Relaxed structures from a DFT study of an ordered monolayer of the thiol C11H22S (R-SH → RS* + ½ H2, R = undec-10-enyl) on bare Cu(100)

They can include metastable forms, forms that only their symmetry keeps from distorting, and reference structures, such as a clean host or a free molecule. Many lattices were held, and may come from another functional. Learned potentials proposed many of the starting structures, and made any amorphous part.

A slab (22 C, 24 Cu, 42 H and 2 S atoms), relaxed in rev-vdW-DF2 with the first 12 atoms held:
90
Lattice="2.5175 7.5525 0 -5.035 0 0 0 0 42" pbc="T T F"
Cu -3.776 1.259 1
Cu -1.259 1.259 1
Cu -1.259 3.776 1
Cu 1.259 3.776 1
Cu -1.259 6.294 1
Cu 1.259 6.294 1
Cu -2.518 0 2.78
Cu 0 0 2.78
Cu -2.518 2.518 2.78
Cu 0 2.518 2.78
Cu -2.517 5.035 2.78
Cu 0 5.035 2.78
Cu -1.258 1.233 4.631
Cu -3.785 1.252 4.625
Cu -1.261 3.789 4.619
Cu -1.24 6.3 4.605
Cu 1.255 6.31 4.65
Cu 1.246 3.779 4.66
Cu -2.577 2.543 6.398
Cu -2.497 7.543 6.45
Cu 0.013 2.555 6.483
Cu -2.55 4.995 6.459
Cu 0.047 5.018 6.469
Cu -2.492 0.043 6.563
S -1.261 6.225 7.956
S -1.346 1.671 8.075
H -2.279 3.613 9.21
C -1.862 2.656 9.569
H -4.316 0.124 9.774
C -1.346 6.669 9.763
H 0.707 7.302 9.908
H 0.054 3.527 10.004
H -2.668 2.08 10.054
H -2.059 5.967 10.226
H 0.431 5.636 10.437
C -0.672 2.851 10.493
C 0.006 6.656 10.466
H -0.149 1.883 10.613
H -1.566 4.346 11.802
H -3.119 0.582 11.929
C -1.047 3.37 11.882
C -0.123 7.135 11.919
H -0.635 0.369 12.167
H -1.774 2.677 12.348
H 0.888 4.222 12.328
H -0.815 6.468 12.467
H 1.71 6.233 12.652
C 1.202 7.217 12.681
H 0.716 2.53 12.791
C 0.181 3.501 12.779
C -1.494 0.096 14.14
H -2.01 1.077 14.169
C -0.119 3.914 14.218
H -0.651 4.886 14.226
H -4.547 0.921 14.433
H -3.198 4.75 14.601
H 0.345 6.939 14.65
H -0.814 3.186 14.676
C -0.186 0.193 14.925
H -2.175 6.772 14.881
H -3.35 3.044 15.023
C 1.15 4.014 15.062
C -0.383 0.591 16.389
H -0.901 1.569 16.438
C 0.913 4.393 16.523
H 0.385 5.366 16.573
H -3.43 1.394 16.688
H -2.149 5.214 16.843
H 1.454 7.422 16.881
H 0.233 3.659 16.994
H -1.076 7.248 17.135
C -4.111 0.673 17.177
H -2.293 3.506 17.259
C -2.822 4.477 17.32
C -4.307 1.078 18.646
H 0.203 2.055 18.672
C -3.018 4.852 18.796
H 1.483 5.824 18.842
H -2.261 1.858 18.943
H -0.983 5.656 19.095
H 0.062 0.359 19.155
H 1.363 4.115 19.293
C -3.014 1.197 19.394
C -1.717 4.966 19.531
C -2.719 0.578 20.54
C -1.392 4.299 20.642
H -1.755 0.721 21.035
H -0.915 7.462 21.03
H -2.086 3.597 21.112
H -0.421 4.435 21.125

A slab (22 C, 24 Cu, 42 H and 2 S atoms), relaxed in rev-vdW-DF2 with the first 12 atoms held:
90
Lattice="5.035 0 0 0 7.5525 0 0 0 42" pbc="T T F"
Cu 1.259 1.259 1
Cu 3.776 1.259 1
Cu 1.259 3.776 1
Cu 3.776 3.776 1
Cu 1.259 6.294 1
Cu 3.776 6.294 1
Cu 0 0 2.78
Cu 2.518 0 2.78
Cu 0 2.518 2.78
Cu 2.518 2.518 2.78
Cu 0 5.035 2.78
Cu 2.518 5.035 2.78
Cu 3.77 1.249 4.627
Cu 1.257 1.279 4.622
Cu 1.269 3.769 4.637
Cu 3.777 3.776 4.57
Cu 1.256 6.281 4.63
Cu 3.774 6.305 4.653
Cu 0.007 2.501 6.427
Cu 0.044 5.056 6.447
Cu 2.504 5.067 6.444
Cu 2.512 2.498 6.479
Cu 2.521 7.538 6.465
Cu 4.989 7.521 6.474
S 3.814 3.785 7.926
S 1.229 0.698 8.193
H 1.696 6.116 9.267
C 1.339 7.09 9.64
H 4.568 2.392 9.706
C 4.014 3.346 9.721
H 4.343 6.367 9.767
H 2.024 2.545 9.853
H 4.66 4.119 10.167
H 2.115 7.515 10.3
C 2.676 3.22 10.435
H 2.171 4.204 10.45
C 0.009 6.97 10.376
H 4.583 0.419 10.46
H 0.659 5.391 11.723
H 3.379 1.728 11.835
C 0.169 6.382 11.782
C 2.831 2.688 11.864
H 0.869 1.785 11.98
H 3.199 5.588 11.98
H 0.863 7.019 12.364
H 3.463 3.373 12.459
C 3.885 6.249 12.542
C 1.493 2.482 12.573
H 0.935 3.438 12.59
H 3.384 7.236 12.575
H 4.58 4.75 13.939
H 2.18 0.993 13.983
C 1.636 1.956 14.001
C 4.053 5.723 13.967
H 4.692 1.087 14.134
H 2.066 4.885 14.144
H 4.718 6.401 14.536
H 2.275 2.645 14.586
C 0.3 1.771 14.72
H 4.796 2.738 14.741
C 2.731 5.56 14.715
H 2.207 6.534 14.744
H 0.959 0.265 16.126
C 0.444 1.245 16.148
H 3.417 4.057 16.112
C 2.895 5.033 16.14
H 3.478 0.43 16.307
H 0.904 4.198 16.32
H 1.109 1.915 16.725
H 3.561 5.706 16.712
C 4.146 1.101 16.879
H 3.635 2.081 16.901
C 1.57 4.879 16.884
H 1.048 5.853 16.906
C 4.295 0.58 18.316
H 2.218 3.368 18.291
C 1.737 4.366 18.321
H 4.765 7.129 18.286
H 4.705 3.623 18.579
H 2.217 7.416 18.553
H 4.984 1.232 18.881
H 2.423 5.028 18.878
C 2.985 0.482 19.036
C 0.433 4.256 19.052
C 2.693 1.093 20.187
C 0.14 4.875 20.198
H 1.714 0.992 20.662
H 3.428 1.723 20.698
H 4.201 4.762 20.68
H 0.868 5.521 20.699

A slab (22 C, 24 Cu, 42 H and 2 S atoms), relaxed in rev-vdW-DF2 with the first 12 atoms held:
90
Lattice="2.5175 7.5525 0 -5.035 0 0 0 0 42" pbc="T T F"
Cu -3.776 1.259 1
Cu -1.259 1.259 1
Cu -1.259 3.776 1
Cu 1.259 3.776 1
Cu -1.259 6.294 1
Cu 1.259 6.294 1
Cu -2.518 0 2.78
Cu 0 0 2.78
Cu -2.518 2.518 2.78
Cu 0 2.518 2.78
Cu -2.517 5.035 2.78
Cu 0 5.035 2.78
Cu -3.768 1.267 4.649
Cu -1.265 3.771 4.577
Cu 1.241 3.78 4.628
Cu -1.254 6.295 4.622
Cu -1.249 1.246 4.654
Cu 1.262 6.304 4.672
Cu -2.563 2.493 6.438
Cu 0.005 2.498 6.448
Cu -2.572 5.062 6.424
Cu -5.011 0.029 6.528
Cu -2.431 0.014 6.504
Cu 0.005 5.055 6.468
S -1.354 3.797 7.904
S -1.168 7.195 8.327
H -3.679 1.927 9.202
C -3.539 0.926 9.644
H -2.275 5.166 9.635
C -1.699 4.228 9.677
H -1.434 1.367 9.863
H 0.244 5.107 9.911
H -2.332 3.428 10.085
H -4.387 0.729 10.321
C -2.216 0.809 10.409
H 0.634 7.306 10.409
H 0.13 3.441 10.509
C -0.411 4.404 10.459
H -1.169 5.921 11.805
C -2.339 1.294 11.862
H -2.781 2.309 11.885
C -0.675 4.93 11.871
H -0.308 1.994 12.139
H 1.301 5.744 12.199
H -3.064 0.645 12.39
H -1.391 4.266 12.391
H -0.554 0.304 12.589
C -1.019 1.309 12.637
H 1.117 4.061 12.699
C 0.603 5.043 12.696
C -1.171 1.725 14.103
C 0.368 5.483 14.139
H -1.658 2.72 14.154
H -0.135 6.47 14.151
H -4.193 2.48 14.357
H -2.677 6.267 14.463
H -1.862 1.028 14.615
H -0.333 4.78 14.628
H -4.387 0.785 14.811
C 0.155 1.776 14.865
H -2.87 4.573 14.914
C 1.66 5.559 14.949
C 0.007 2.186 16.332
H -0.485 3.178 16.387
C 1.452 5.962 16.407
H 0.948 6.948 16.449
H -3.02 2.954 16.581
H -1.588 6.742 16.711
H -0.678 1.486 16.847
H 0.759 5.251 16.895
H -3.199 1.258 17.034
C -3.7 2.244 17.087
H -1.772 5.042 17.144
C -2.278 6.026 17.196
C -3.858 2.654 18.56
H 0.66 3.636 18.596
C -2.47 6.418 18.668
H 2.051 7.401 18.702
H -1.8 3.419 18.82
H -0.422 7.188 18.982
H 0.517 1.94 19.084
H 1.893 5.699 19.169
C -2.549 2.763 19.283
C -1.172 6.51 19.411
C -2.239 2.141 20.424
C -0.873 5.843 20.53
H -2.949 1.477 20.924
H -1.266 2.279 20.903
H -1.588 5.158 20.995
H 0.094 5.962 21.025

A slab (22 C, 28 Cu, 42 H and 2 S atoms), relaxed in rev-vdW-DF2 with the first 14 atoms held:
94
Lattice="-7.5525 2.5175 0 -2.5175 -5.035 0 0 0 42" pbc="T T F"
Cu -3.776 -3.776 1
Cu -8.811 -1.259 1
Cu -6.294 -1.259 1
Cu -3.776 -1.259 1
Cu -1.259 -1.259 1
Cu -6.294 1.259 1
Cu -3.776 1.259 1
Cu -7.553 -2.517 2.78
Cu -5.035 -2.518 2.78
Cu -2.518 -2.518 2.78
Cu -7.553 0 2.78
Cu -5.035 0 2.78
Cu -2.518 0 2.78
Cu 0 0 2.78
Cu -3.765 -3.761 4.641
Cu -6.298 -1.252 4.598
Cu -3.785 -1.26 4.627
Cu -1.241 -1.279 4.604
Cu -3.79 1.251 4.649
Cu -8.812 -1.263 4.671
Cu -6.301 1.269 4.674
Cu -2.562 0.04 6.413
Cu -2.516 -4.998 6.498
Cu -7.579 -2.552 6.494
Cu -4.995 -2.566 6.452
Cu -2.536 -2.529 6.473
Cu -7.534 -0.005 6.519
Cu -5.016 0.016 6.476
S -6.267 -1.32 7.976
S -1.417 -1.138 7.967
H -4.393 -3.586 9.445
H -3.032 -0.768 9.697
C -1.931 -0.697 9.693
H -7.846 -1.154 9.778
C -6.743 -1.129 9.766
H -6.569 1.019 9.774
H -2.872 -4.29 10.013
C -3.972 -4.353 10.124
H -6.365 -2.022 10.293
H -5.1 0.177 10.283
H -1.53 -1.483 10.354
C -6.204 0.161 10.37
H -4.199 -1.914 11.51
C -4.375 -4.076 11.576
H -2.962 0.942 11.656
H -9.033 -2.552 11.849
C -6.613 0.321 11.84
H -7.716 0.253 11.926
C -3.849 -2.757 12.138
H -2.743 -2.744 12.069
H -1.499 0.13 12.217
H -7.554 -3.341 12.405
H -6.216 -0.528 12.43
C -6.142 1.637 12.459
H -5.378 -2.525 13.649
C -4.271 -2.525 13.588
H -4.056 -0.37 13.568
H -8.964 -1.052 13.912
C -6.586 1.822 13.91
H -7.692 1.778 13.965
H -2.624 -1.234 14.137
H -3.939 -3.382 14.207
C -3.732 -1.228 14.189
C -8.616 -1.903 14.529
H -7.508 -1.871 14.485
H -6.222 0.97 14.519
C -4.172 -1.002 15.635
H -3.947 1.152 15.616
H -5.28 -0.988 15.68
H -2.62 -4.203 16.023
H -1.302 -2.061 16.011
C -9.065 -1.701 15.976
C -3.628 0.293 16.237
H -2.521 0.285 16.195
H -3.86 -1.862 16.259
H -7.41 -0.417 16.526
H -8.754 -2.57 16.586
C -8.515 -0.418 16.599
H -6.403 -2.311 17.684
H -5.183 0.505 17.724
C -4.074 0.521 17.689
H -2.472 -2.744 18.136
C -8.917 -0.235 18.07
C -6.104 -3.209 18.243
H -1.117 -0.553 18.172
H -3.727 -0.312 18.326
C -0.807 -1.49 18.656
H -8.571 -1.104 18.658
C -5.341 -3.068 19.331
H -5.02 -2.083 19.679
C -7.511 1.083 19.685
H -5.016 -3.932 19.917
H -7.123 2.032 20.061
H -7.177 0.175 20.197

A slab (22 C, 28 Cu, 42 H and 2 S atoms), relaxed in rev-vdW-DF2 with the first 14 atoms held:
94
Lattice="-7.5525 2.5175 0 -2.5175 -5.035 0 0 0 42" pbc="T T F"
Cu -3.776 -3.776 1
Cu -8.811 -1.259 1
Cu -6.294 -1.259 1
Cu -3.776 -1.259 1
Cu -1.259 -1.259 1
Cu -6.294 1.259 1
Cu -3.776 1.259 1
Cu -7.553 -2.517 2.78
Cu -5.035 -2.518 2.78
Cu -2.518 -2.518 2.78
Cu -7.553 0 2.78
Cu -5.035 0 2.78
Cu -2.518 0 2.78
Cu 0 0 2.78
Cu -6.29 -1.267 4.599
Cu -3.781 -1.265 4.639
Cu -1.265 -1.274 4.63
Cu -8.809 -1.234 4.636
Cu -6.273 1.264 4.638
Cu -3.8 -3.761 4.661
Cu -3.776 1.245 4.666
Cu -2.521 -5.026 6.364
Cu -5.034 -2.575 6.488
Cu -2.491 -2.592 6.531
Cu -7.622 -2.514 6.493
Cu -5.004 0.042 6.474
Cu -2.494 -0.012 6.505
Cu -7.551 0.066 6.459
S -6.28 -1.222 7.931
S -2.806 -1.298 8.363
H -0.434 -0.837 8.687
C -1.301 -0.952 9.366
H -4.287 -3.894 9.499
C -6.143 -1.031 9.78
H -4.52 0.386 9.774
H -6.122 1.136 9.861
H -1.116 -1.828 10.014
H -5.537 -1.89 10.111
H -7.168 -1.158 10.165
C -5.521 0.287 10.23
C -1.526 0.309 10.188
H -9.528 -1.619 10.39
H -2.41 0.161 10.837
C -2.844 -4.338 11.049
H -3.399 -2.264 11.253
H -7.591 2.363 11.695
C -5.418 0.334 11.763
H -6.214 -3.395 11.914
C -3.135 -3.114 11.914
H -7.759 -2.546 11.944
H -4.877 -0.564 12.118
H -8.635 0.018 12.22
H -6.432 0.259 12.202
C -7.243 -3.451 12.315
H -4.031 -3.316 12.533
C -1.984 -2.71 12.83
H -2.618 -0.652 13.044
H -9.267 -1.045 13.484
C -2.308 -1.493 13.694
C -7.2 -3.416 13.846
H -7.842 1.76 13.937
H -6.957 -1.27 14.027
H -5.441 -2.167 14.059
H -4.195 0.7 14.222
H -5.717 1.585 14.238
H -3.181 -1.724 14.337
C -6.487 -2.19 14.422
C -1.144 -1.051 14.576
H -4.287 -4.041 14.936
H -8.345 0.6 15.171
C -1.496 0.096 15.52
H -9.547 -1.72 15.903
C -6.5 -2.146 15.952
H -2.392 -0.179 16.109
H -6.227 0 16.077
H -7.547 -2.171 16.304
H -4.734 -0.928 16.276
H -6.029 -3.06 16.359
C -2.866 -4.597 16.478
C -5.808 -0.915 16.538
H -7.583 2.016 16.976
H -1.589 -2.276 17.276
C -3.227 -3.593 17.53
C -2.513 -2.503 17.818
H -4.146 -3.804 18.096
C -5.956 -0.82 18.064
H -5.659 1.367 18.185
H -7.038 -0.831 18.308
H -5.52 -1.715 18.543
H -2.81 -1.801 18.6
C -5.338 0.419 18.638
C -4.447 0.456 19.632
H -6.564 -3.635 20.009
H -4.103 -0.458 20.125

A slab (22 C, 28 Cu, 42 H and 2 S atoms), relaxed in rev-vdW-DF2 with the first 14 atoms held:
94
Lattice="-7.5525 2.5175 0 -2.5175 -5.035 0 0 0 42" pbc="T T F"
Cu -3.776 -3.776 1
Cu -8.811 -1.259 1
Cu -6.294 -1.259 1
Cu -3.776 -1.259 1
Cu -1.259 -1.259 1
Cu -6.294 1.259 1
Cu -3.776 1.259 1
Cu -7.553 -2.517 2.78
Cu -5.035 -2.518 2.78
Cu -2.518 -2.518 2.78
Cu -7.553 0 2.78
Cu -5.035 0 2.78
Cu -2.518 0 2.78
Cu 0 0 2.78
Cu -8.818 -1.255 4.593
Cu -3.764 -1.265 4.624
Cu -6.285 -1.236 4.637
Cu -3.801 1.258 4.629
Cu -3.768 -3.79 4.657
Cu -1.256 -1.251 4.657
Cu -6.293 1.245 4.679
Cu -5.044 -2.517 6.353
Cu -7.518 -2.536 6.453
Cu -2.559 -2.474 6.508
Cu -7.524 0.021 6.461
Cu -2.511 0.005 6.469
Cu -0.03 -0.025 6.487
Cu -5.043 0.012 6.573
S -8.747 -1.243 7.933
S -3.69 -0.371 8.399
H -5.749 -3.033 8.745
H -4.413 -4.067 9.292
C -5.511 -3.95 9.317
H -8.047 1.064 9.635
H -7.128 -1.308 9.687
C -8.208 -1.087 9.702
H -2.012 -2.039 10.338
H -8.727 -1.885 10.261
C -8.476 0.287 10.298
C -5.994 -3.837 10.758
H -4.564 1.404 10.776
H -5.316 -1.782 10.928
H -3.333 0.233 11.279
H -4.146 -2.978 11.473
C -5.226 -2.731 11.492
H -6.754 0.241 11.602
C -7.85 0.38 11.693
H -0.272 0.03 11.793
H -8.211 -0.463 12.316
C -0.577 -0.827 12.427
H -1.667 -0.715 12.588
C -5.66 -2.514 12.94
H -6.738 -2.256 12.973
H -4.978 -0.464 13.084
H -5.555 -3.461 13.502
H -3.774 -1.667 13.565
C -4.852 -1.417 13.635
H -6.314 1.652 13.601
C -7.404 1.764 13.77
H -2.325 -3.629 13.938
H -7.704 0.896 14.392
C -2.623 -4.501 14.554
H -3.709 -4.389 14.738
C -5.218 -1.209 15.104
H -6.289 -0.938 15.184
H -4.505 0.829 15.269
H -5.103 -2.167 15.645
H -8.341 -2.063 15.7
H -3.296 -0.4 15.673
C -4.368 -0.138 15.788
C -9.428 -1.948 15.886
H -1.841 -2.304 16.094
H -7.212 2.212 16.496
C -2.119 -3.193 16.695
H -3.201 -3.096 16.908
C -4.677 0.034 17.275
H -5.723 0.373 17.402
H -6.347 -3.009 17.519
H -4.608 -0.949 17.781
H -7.806 -0.691 17.812
H -2.69 0.686 17.779
C -8.892 -0.664 18.017
C -3.73 1.023 17.971
H -9.132 -1.598 18.562
C -1.667 -2.01 18.89
H -2.735 -1.87 19.111
H -7.256 1.241 19.238
C -0.778 -1.159 19.413
C -3.944 1.108 19.453
H -6.608 -1.818 19.664
H -3.965 0.148 19.988
H -1.085 -0.328 20.052
C -6.618 -2.798 20.151
H -6.765 -2.807 21.232

A slab (11 C, 16 Cu, 21 H and 1 S atoms), relaxed in rev-vdW-DF2 with the first 8 atoms held:
49
Lattice="5.035 0 0 0 5.035 0 0 0 42" pbc="T T F"
Cu 1.259 1.259 1
Cu 3.776 1.259 1
Cu 1.259 3.776 1
Cu 3.776 3.776 1
Cu 0 0 2.78
Cu 2.518 0 2.78
Cu 0 2.518 2.78
Cu 2.518 2.518 2.78
Cu 1.259 1.27 4.631
Cu 1.257 3.765 4.592
Cu 3.778 3.774 4.62
Cu 3.776 1.257 4.673
Cu 2.542 0.022 6.437
Cu 5.014 0.017 6.448
Cu 2.541 2.5 6.477
Cu 5.007 2.493 6.466
S 1.271 3.9 7.968
H 4.623 0.935 9.146
H 2.098 0.602 9.414
C 1.362 4.835 9.587
C 0.014 0.369 9.999
H 4.344 4.58 10.215
H 1.766 4.136 10.337
H 3.375 2.417 10.83
H 0.842 2.119 10.952
C 0.148 1.297 11.209
C 3.854 1.888 11.678
H 3.163 1.069 11.957
H 0.62 0.752 12.05
H 4.692 3.67 12.575
H 2.191 3.97 12.55
C 4.014 2.843 12.861
C 2.695 3.421 13.37
H 2.012 2.593 13.642
H 4.519 2.314 13.694
H 3.552 0.14 14.317
H 1.08 0.518 14.315
C 2.864 4.346 14.575
C 1.543 4.913 15.09
H 0.834 4.082 15.261
H 3.361 3.782 15.389
H 2.359 1.551 16.232
C 1.697 0.68 16.389
H 4.635 0.358 16.997
C 0.388 1.121 16.972
H 2.213 0.033 17.129
C 0.128 2.334 17.468
H 0.888 3.12 17.478
H 4.192 2.58 17.906

A slab (11 C, 16 Cu, 21 H and 1 S atoms), relaxed in rev-vdW-DF2 with the first 8 atoms held:
49
Lattice="2.5175 5.035 0 -5.035 0 0 0 0 42" pbc="T T F"
Cu -3.776 1.259 1
Cu -1.259 1.259 1
Cu -1.259 3.776 1
Cu 1.259 3.776 1
Cu -2.518 0 2.78
Cu 0 0 2.78
Cu -2.518 2.518 2.78
Cu 0 2.518 2.78
Cu -1.275 1.279 4.645
Cu 1.255 3.771 4.584
Cu -3.765 1.242 4.667
Cu -1.246 3.779 4.653
Cu -5.005 0.026 6.423
Cu -0.032 2.489 6.433
Cu -2.503 0.021 6.507
Cu -2.521 2.508 6.505
S 1.407 3.866 8.042
H -0.465 1.502 9.146
H -1.615 4.401 9.266
C -2.681 4.438 9.549
C -0.578 0.797 9.993
H -1.652 0.796 10.261
H -2.865 3.686 10.333
H -3.708 1.308 10.875
H -0.097 3.391 10.9
C 0.263 1.274 11.181
C -0.153 2.644 11.716
H 0.205 0.531 12
H -1.218 2.608 12.021
H -3.276 3.148 12.598
H -2.223 0.191 12.662
C 0.694 3.107 12.901
C 0.273 4.464 13.465
H 0.642 2.349 13.706
H -0.782 4.402 13.797
H -0.338 0.039 14.306
H -1.893 2.007 14.555
C 1.133 4.93 14.64
C -1.9 1.179 15.29
H 1.172 4.128 15.402
H -2.959 1.031 15.577
H -0.062 1.844 16.254
C -1.101 1.591 16.534
H -1.034 0.712 17.204
C -1.72 2.727 17.289
H -0.041 4.015 17.394
H -2.774 2.592 17.571
C -1.092 3.85 17.647
H -1.593 4.637 18.216

A slab (11 C, 16 Cu, 21 H and 1 S atoms), relaxed in rev-vdW-DF2 with the first 8 atoms held:
49
Lattice="5.035 0 0 0 5.035 0 0 0 42" pbc="T T F"
Cu 1.259 1.259 1
Cu 3.776 1.259 1
Cu 1.259 3.776 1
Cu 3.776 3.776 1
Cu 0 0 2.78
Cu 2.518 0 2.78
Cu 0 2.518 2.78
Cu 2.518 2.518 2.78
Cu 1.26 1.247 4.632
Cu 1.257 3.785 4.594
Cu 3.777 3.777 4.623
Cu 3.777 1.26 4.673
Cu 2.543 2.495 6.439
Cu 2.54 0.018 6.475
Cu 5.006 0.021 6.469
Cu 5.017 2.497 6.452
S 1.274 3.658 7.966
H 4.644 1.595 9.17
H 2.117 1.959 9.446
C 1.37 2.755 9.601
C 0.028 2.175 10.017
H 4.348 2.993 10.225
H 1.761 3.472 10.342
H 3.406 0.123 10.888
H 0.875 0.442 10.983
C 0.175 1.261 11.237
C 3.893 0.662 11.725
H 3.198 1.476 12.01
H 0.65 1.817 12.069
H 4.751 3.917 12.608
H 2.237 3.644 12.67
C 4.085 4.749 12.91
C 2.784 4.178 13.473
H 4.624 0.248 13.718
H 2.123 5.009 13.786
H 3.662 2.395 14.331
H 1.157 2.123 14.446
C 3.007 3.229 14.651
C 1.715 2.663 15.236
H 3.566 3.756 15.449
H 1.058 3.49 15.563
H 2.648 0.915 16.087
H 0.1 0.548 16.238
C 1.964 1.721 16.422
C 0.707 1.109 16.962
H 2.495 2.263 17.224
C 0.281 1.205 18.224
H 4.387 0.734 18.553
H 0.851 1.758 18.977
